monoclinic RbCaDySe3 (space group P21/m); r2SCAN (remark: 4f levels left out); calculated direct band gap: 2.34 eV